## TiTaW2 [F-43m]
EAM (force field) results
volume per atom: 17 Å³ per atom